Simulation summary

Q: What does r²SCAN give for substitutional B on Si site 4 of plane 4, with 4 Si nearest neighbors, in sample 4 of an amorphous Ti₀.₃₃Si₀.₆₇ contact to Si?
A: The ΔV on dopant incorporation is -8.99 Å³, the energy left over after taking out the dopant atom is 0.0022 eV and the absolute value of the volume change that persists after the dopant is removed is 0.015 Å³.